trigonal BaV₂N₄ (#162) / r2SCAN (on a learned potential's structures, which DFT didn't relax again where its forces were small, with any size correction from that potential's own relaxations) / diffusion barrier of interstitial copper along the most favourable path 0.618 eV
cubic magnesium peroxide / a fit to the RPA's screening (on r2SCAN's bands) / range-separation parameter of the model dielectric function 1.50 Å⁻¹
monoclinic Dy₄Te₃S₄ (#12) / r2SCAN+rVV10 / heat of formation -2.0 eV/atom
MgNiAl4 (Pmma), (011) surface, no spin / r2SCAN / electron work function 3.8 eV
monoclinic LiMnI₃ (#12) / r2SCAN+rVV10 / heat of formation -1.0 eV/atom
MgRu2O6 (P42/mnm) / r2SCAN+U / maximum local magnetic moment 1.49 μ_B / Js 0.00 T / ferromagnetic stabilization energy relative to the lowest competing magnetic order -199 meV per magnetic atom
Chevrel-phase LaMo₆Se₈(101̄1) slab / r2SCAN / surface energy γ 0.5 J/m^2
SrHfP2 (R-3m) / r2SCAN, harmonic / min. optical phonon freq. at Γ (DFT-r2SCAN, neg. if imag.) 100 cm⁻¹ / ω_max(Γ) (r2SCAN, no LO-TO splitting) 331 cm⁻¹ / min. cell-doubling phonon freq. (r2SCAN, imaginary as negative) 57 cm⁻¹ / r²SCAN minimum phonon frequency (negative if imaginary, otherwise set to 0) 0 cm⁻¹ / upper limit of the r2SCAN phonon spectrum 334 cm⁻¹ / mean phonon wavenumber at the r²SCAN level 188 cm⁻¹